Calculated properties

* N dangling bond (backed by two Si) with added H near the interface of SiO2 on Si3N4 (model 2), 5.1 Å into the amorphous Si3N4 from interface 1: r2SCAN (remark: one site in one model; this method missed its lab check) N-H bond length (charge state 0) 1.012 Å, harmonic N-H stretch wavenumber (charge state 0) 3543 cm-1, anharmonic N-H stretch wavenumber (charge state 0) 3392 cm-1, harmonic N-D stretch wavenumber (charge state 0) 2589 cm-1, anharmonic N-D stretch wavenumber (charge state 0) 2508 cm-1
* pristine (0001) facet of Co, ordered monolayer of the thiol C11H22S (R-SH → RS* + ½ H2, R = undec-10-enyl), 4.76 molecules per nm², 1 per cell: optB88-vdW on rev-vdW-DF2 geometries (remark: not checked against measurements; noisy by about 0.05 eV) work function of the uncoated surface 5.24 eV
* CH₂CH(ads) → C₂H₂(ads) + H(ads) on the Ir(100) surface: harmonic transition-state theory on optB88-vdW//rev-vdW-DF2 (remark: the same calculation in rev-vdW-DF2 missed its lab check on barriers) log10 of the forward rate constant in s⁻¹ (200 °C) 10.5, log10 of the forward rate constant in s⁻¹ (300 °C) 11.0, log10 of the forward rate constant in s⁻¹ (400 °C) 11.3, log10 of the backward rate constant in s⁻¹ (300 °C, per site at unit coverages) 4.0
* dissociation of adsorbed CH₃CH₂I into adsorbed C₂H₅ and I on F-precovered Mo(110) (10.7 F atoms per nm²), 1.12 nm² cell: RPBE//rev-vdW-DF2 (remark: the layer has a lower arrangement that the search missed; the layer rearranges into a higher form than its reference, and a lower one may exist; further bonds break past the saddle) activation barrier from the adsorbed reactant 0.37 eV, energy of the transition state less that on the clean surface, both relative to the gas 0.55 eV
* CoCl₂(101̄4) with a single CoCl₂ unit added, ligand transfer Cl* + Hhfac → hfac* + HCl, which hands hfac to the added Co atom (originally bonded to 4 Cl), 1.49 nm² cell: RPBE//r2SCAN+rVV10 (remark: not checked against measurements) adsorption energy before reaction (negative if bound) 0.20 eV, reaction energy (from the separated reactants to the separated products) 0.17 eV, reaction energy (from the separated reactants to the adsorbed products, before desorption) 0.29 eV, desorption energy of the gaseous product -0.12 eV
* the gas-phase protolysis Zr(CH3O)2Cl2 + CH3OH → Zr(CH3O)3Cl + HCl: ωB97X-D3(BJ) Zr-Cl distance (reacting bond in the first reactant) 2.37 Å, Zr-Cl Mayer bond order (reacting bond in the first reactant) 0.97, Hirshfeld charge on the Zr in the first reactant 0.75 e, H-O distance (reacting bond in the second reactant) 0.96 Å, H-O Mayer bond order (reacting bond in the second reactant) 0.98
* amorphous InGaO_x (In/Ga = 1/2), O atom (neighbours Ga at 1.80 Å (which has 4 O), In at 2.09 Å (5 O), In at 2.17 Å (6 O); 2.52 Å from the defect) at an O vacancy holding one H (charge -1; as H on metal; the missing O was bonded to 1 In and 3 Ga; nearest metals Ga at 1.4 Å, Ga at 2.0 Å, Ga at 2.3 Å, In at 3.1 Å and Ga at 3.3 Å): r2SCAN ΔSCF (remark: not checked against measurements; a learned potential made the glass; metals trap two of the electrons, and in HSE06 such forms are almost never as stable as charge +1; without the cell's charged background, about 0.2 eV higher per unit of positive charge) core-level O 1s binding-energy shift (relative to its element's mean in the defect-free film) -0.95 eV
* Si₀.₅Ge₀.₅(100) with all dimers as OH–Si–Ge–H, alternating in orientation along the row, C atom (in C5H2F6O2; bonded to O and 2 C) of reacted hexafluoroacetylacetone (enol) (inserted into a surface Ge-Si bond), coverage 0.82 per nm²: r2SCAN on r2SCAN+rVV10 geometries (remark: one random arrangement of the alloy; other products may be lower; less sure, as electrons probably drifted into a level that the hole pulls down) Bader charge of C (with the core hole, counting its charge) -0.52 e, adsorbate's gain of Bader electrons with the core hole (which overstates the charge transfer) 0.27
* Ge-H bond cleavage of cluster Ge(GeH₃)₃-H (Ge model) by OH⁻(aq) with N(CH₃)₄⁺(aq), 3 further explicit waters, etchant at 1 mol/L, its parts already together, direct path with no adduct: PBE0-D3(BJ)/SMD//B3LYP-D4 (remark: this method missed its lab check; ωB97M-V's barriers for Ge and SiGe are far above those from measured etch rates) Gibbs energy barrier at 25 °C (largest rise from the reactants or any minimum reached first) 112.4 kJ/mol, log10 of the Eyring rate per bond in s⁻¹ (25 °C, 1 mol/L of preassociated etchant) -6.9
* rutile-phase TiO₂ containing 1 Dy and 1 Ta in place of Ti atoms per 16 formula units, lowest arrangement found, stress-free, space group Cm: PBEsol (remark: not checked against measurements; the rutile cell can't hold a distortion that may lower it) lowest zone-center optical phonon (48-atom cell, no LO-TO splitting) 38 cm-1, highest zone-center optical phonon (48-atom cell, no LO-TO splitting) 820 cm-1
* zinc-blende InP (space group F-43m), C on P's site next to a vacancy of P, charge +1, spin 1/2, about Cs symmetry, nucleus: P with 4 In at 2.53 to 2.58 Å, 2.53 Å from the atom with the most spin: PBEsol on HSE06 geometries (remark: this charge is never the stable one) net spin on the atom (in its Voronoi cell) 0.040 electrons
* the reaction Cu(vtms)* → Cu* + vtms* on Al/Cu-terminated η2-CuAl(001) (axes b < c < a), vtms: vinyltrimethylsilane, SiC5H12: rev-vdW-DF2 (remark: this method puts whole depositions too far uphill) reaction energy (each species adsorbed separately) -0.12 eV